Computed values

Formula & Space group & Theory & Result \\
\hline
ordered Rb$_{0.6}$Li$_{0.4}$F & I4/mmm & r²SCAN & mean Bader charge (Rb) 0.88 e; mean Bader charge (Li) 0.91 e; mean Bader charge (F) -0.89 e \\
zirconium titanium telluride ZrTi$_2$Te & Cmcm & r²SCAN & mean Bader charge (Zr) 1.08 e; mean Bader charge (Ti) 0.36 e; mean Bader charge (Te) -1.80 e \\